When tetragonal MgAg2SnS4 (space group I-42m, no. 121) is calculated with SevenNet-l3i5 (machine-learned potential), the minimum optical phonon frequency ω_min at the Γ point (imaginary modes negative) is 44.52 cm^-1.
When BeCd2O3 (space group Imm2) (-0.8% biaxial strain in the (001) plane) is calculated with MACE-MPA-0+D3(BJ) (machine-learned potential), the minimum optical phonon frequency ω_min at the Γ point (imaginary modes negative) is 64.68 cm^-1.
We ran DFT (PBEsol) on tetragonal Y2HfNbSi2 (space group P-4m2, no. 115) and found that its minimum optical phonon frequency ω_min at the Γ point (imaginary modes negative) is 121.7 cm^-1, its phonon-limited in-plane resistivity ρ_ab at 300 K is 49.16 micro-ohm cm, its c-axis electron-phonon resistivity at 300 K is 100.7 micro-ohm cm, its total EPC strength λ is 0.307 and its electronic mean free path at T = 300 K is 4.040 nm.
When cubic NbOsBi (space group F-43m, no. 216) is calculated with HSE12, the minimum optical phonon frequency ω_min at the Γ point (imaginary modes negative) is 169.6 cm^-1.
When orthorhombic TiMoGe (space group Pmm2, no. 25) is calculated with SevenNet-0 (machine-learned potential), the minimum optical phonon frequency ω_min at the Γ point (imaginary modes negative) is 64.13 cm^-1.
When rhombohedral Ga5B3As8 (space group R3m, no. 160) is calculated with DFT (PBEsol), the minimum optical phonon frequency ω_min at the Γ point (imaginary modes negative) is 35.29 cm^-1, the directionally averaged lattice thermal conductivity κ_L at 300 K is 23.19 W m⁻¹ K⁻¹, the κ_L (⊥ c, 300 K) is 25.97 W m⁻¹ K⁻¹, the c-axis lattice thermal conductivity at 300 K is 17.63 W m⁻¹ K⁻¹ and the Tr(κ_L)/3 at 300 K with zero isotopic mass variance is 23.75 W m⁻¹ K⁻¹.
We ran BEEF-vdW on orthorhombic GaBiO4 (space group Cmmm, no. 65) (remark: doubtful) and found that its minimum optical phonon frequency ω_min at the Γ point (imaginary modes negative) is 86.35 cm^-1.
We ran DFT (PBEsol) on ZrMo2SiC4 (space group P3m1) (+1% biaxial strain in the (10-10) plane, other dimensions held) and found that its minimum optical phonon frequency ω_min at the Γ point (imaginary modes negative) is 82.53 cm^-1.
When cubic LiTaRuSn (space group F-43m, no. 216) is calculated with PET-MAD-S 1.6+D3(BJ) (machine-learned potential), the minimum optical phonon frequency ω_min at the Γ point (imaginary modes negative) is 162.6 cm^-1, the directionally averaged lattice thermal conductivity κ_L at 300 K is 13.81 W m⁻¹ K⁻¹ and the Tr(κ_L)/3 at 300 K with zero isotopic mass variance is 14.23 W m⁻¹ K⁻¹.
When hexagonal BaTiAs2 (space group P6_3/mmc, no. 194) (+3.6% biaxial strain in (0001), no Poisson relaxation) is calculated with r2SCAN meta-GGA, the minimum optical phonon frequency ω_min at the Γ point (imaginary modes negative) is 57.96 cm^-1.
We ran DFT (PBEsol) on AlNbO4 (space group P21/c) (on the lattice of ScNbO4) and found that its minimum optical phonon frequency ω_min at the Γ point (imaginary modes negative) is -180.0 cm^-1, its ε_∞ (isotropic average) is 5.551 and its direction-averaged n(0) is 2.356.
We ran r2SCAN meta-GGA on orthorhombic ordered Mg0.5Zn0.5S0.25Te0.75 (space group Pmm2, no. 25) (+2% uniaxial strain parallel to [100]) and found that its minimum optical phonon frequency ω_min at the Γ point (imaginary modes negative) is 50.01 cm^-1, its ε_∞ (isotropic average) is 5.981 and its direction-averaged n(0) is 2.446.
When cubic RuPdSi (space group F-43m, no. 216) is calculated with SOGGA, the minimum optical phonon frequency ω_min at the Γ point (imaginary modes negative) is 226.5 cm^-1.
When LiNbO3-type zinc metatitanate is calculated with r2SCAN+D3(BJ)-ATM, the minimum optical phonon frequency ω_min at the Γ point (imaginary modes negative) is 128.8 cm^-1, the ε_∞ (isotropic average) is 5.536, the direction-averaged n(0) is 2.353 and the birefringence (n_e − n_o) is -0.140.
We ran DFT (PBEsol) on tetragonal TiHfSb (space group I4mm, no. 107) and found that its minimum optical phonon frequency ω_min at the Γ point (imaginary modes negative) is 145.8 cm^-1, its phonon-limited in-plane resistivity ρ_ab at 300 K is 62.91 micro-ohm cm, its c-axis electron-phonon resistivity at 300 K is 31.17 micro-ohm cm, its total EPC strength λ is 0.410 and its electronic mean free path at T = 300 K is 3.221 nm.
We ran HSE06 hybrid DFT on orthorhombic Mg4Al (space group Immm, no. 71) and found that its minimum optical phonon frequency ω_min at the Γ point (imaginary modes negative) is 94.13 cm^-1.
We ran DFT (PBEsol) on YScInN3 (space group Imm2) and found that its minimum optical phonon frequency ω_min at the Γ point (imaginary modes negative) is 119.8 cm^-1, its ε_∞ (isotropic average) is 9.530, its directionally averaged lattice thermal conductivity κ_L at 300 K is 7.916 W m⁻¹ K⁻¹, its Tr(κ_L)/3 at 300 K with zero isotopic mass variance is 7.919 W m⁻¹ K⁻¹ and its direction-averaged n(0) is 3.087.
When tetragonal Ba2InO3F (space group P4/nmm, no. 129) ((001) plane strained biaxially by +1%) is calculated with r2SCAN meta-GGA, the minimum optical phonon frequency ω_min at the Γ point (imaginary modes negative) is 41.39 cm^-1, the ε_∞ (isotropic average) is 3.612, the direction-averaged n(0) is 1.901 and the birefringence (n_e − n_o) is -0.049.
We ran r2SCAN+D3(BJ) on Sn2S2SeTe (space group P3m1) (-0.5% uniaxial strain along [1-100]) and found that its minimum optical phonon frequency ω_min at the Γ point (imaginary modes negative) is 22.96 cm^-1.
We ran r2SCAN meta-GGA on orthorhombic VPd (space group Pmma, no. 51) and found that its minimum optical phonon frequency ω_min at the Γ point (imaginary modes negative) is 53.34 cm^-1.
When Cu2ZnPbSe4 (space group I-42m) is calculated with r2SCAN meta-GGA, the minimum optical phonon frequency ω_min at the Γ point (imaginary modes negative) is 55.91 cm^-1.
We ran r2SCAN meta-GGA on rhombohedral ordered In0.5Ga0.5P (space group R3m, no. 160) and found that its minimum optical phonon frequency ω_min at the Γ point (imaginary modes negative) is 48.34 cm^-1, its directionally averaged lattice thermal conductivity κ_L at 300 K is 31.84 W m⁻¹ K⁻¹, its κ_L (⊥ c, 300 K) is 33.57 W m⁻¹ K⁻¹, its c-axis lattice thermal conductivity at 300 K is 28.39 W m⁻¹ K⁻¹ and its Tr(κ_L)/3 at 300 K with zero isotopic mass variance is 32.56 W m⁻¹ K⁻¹.
We ran DFT (PBEsol) on orthorhombic ordered Cd0.5Mg0.5S (space group Pmn2_1, no. 31) (-2.4% uniaxial strain parallel to [001]) and found that its minimum optical phonon frequency ω_min at the Γ point (imaginary modes negative) is 51.01 cm^-1, its ε_∞ (isotropic average) is 5.061 and its direction-averaged n(0) is 2.250.
When cubic TaCo3S4 (space group P-43m, no. 215) (same cell size and shape as VCo3S4) is calculated with MACE-MPA-0 (machine-learned potential), the minimum optical phonon frequency ω_min at the Γ point (imaginary modes negative) is 77.23 cm^-1.
We ran DFT (PBEsol) on SrIn2O4 (space group Pnma) (-1.2% uniaxial strain along [001]) and found that its minimum optical phonon frequency ω_min at the Γ point (imaginary modes negative) is 69.32 cm^-1, its ε_∞ (isotropic average) is 4.673 and its direction-averaged n(0) is 2.162.
We ran r2SCAN meta-GGA on rhombohedral ordered Sn0.4Ge0.6S0.4Se0.6 (space group R3m, no. 160) (P = 2 GPa) and found that its minimum optical phonon frequency ω_min at the Γ point (imaginary modes negative) is 37.69 cm^-1.
When rhombohedral FrBaF3 (space group R3c, no. 161) is calculated with PET-MAD-S 1.6 (machine-learned potential), the minimum optical phonon frequency ω_min at the Γ point (imaginary modes negative) is 40.49 cm^-1.
We ran r2SCAN meta-GGA on tetragonal BeMg3Se4 (space group I-42m, no. 121) (same cell size and shape as BeMg3S4) and found that its minimum optical phonon frequency ω_min at the Γ point (imaginary modes negative) is 63.94 cm^-1, its ε_∞ (isotropic average) is 4.694, its direction-averaged n(0) is 2.167 and its birefringence (n_e − n_o) is -0.004.
We ran PET-OMat-S (machine-learned potential) on orthorhombic TaWMo4 (space group Cmmm, no. 65) ((010) plane strained biaxially by -1%) and found that its minimum optical phonon frequency ω_min at the Γ point (imaginary modes negative) is 138.4 cm^-1.
We ran HSE06 hybrid DFT on A15 V3Ir (space group Pm-3n) (-3% uniaxial strain along [001]) and found that its minimum optical phonon frequency ω_min at the Γ point (imaginary modes negative) is 149.2 cm^-1.
We ran HSE06 hybrid DFT on rhombohedral HgAl4As4Se (space group R3m, no. 160) and found that its minimum optical phonon frequency ω_min at the Γ point (imaginary modes negative) is 27.83 cm^-1.
When chalcopyrite copper aluminum telluride ((001) plane strained biaxially by -1.6%) is calculated with r2SCAN meta-GGA, the minimum optical phonon frequency ω_min at the Γ point (imaginary modes negative) is 60.66 cm^-1.